First-principles data

r²SCAN run on GaB2P3 (Imm2, orthorhombic) finished: formation energy from the elements = -0.34 eV/atom